Simulation summary

- Hf2Ga (I4/mcm): r²SCAN+rVV10 incompressibility 128 GPa
- chalcopyrite MgSnAs2: LDA incompressibility 54 GPa